First-principles data

formula; system; functional; remark; ⁷³Ge NQCC (eQV_zz/h) [MHz]; net unpaired spin inside the atomic Voronoi polyhedron [electrons]
tetragonal germania; Tc substitutional on Ge, charge +1, spin 1, about C2h symmetry, nucleus: Ge with 6 O at 1.87 to 1.95 Å, 3.48 Å from the atom with the most spin, mean of 2 alike; r2SCAN on HSE06 geometries; the ground state is unsure; 18.0; 0.004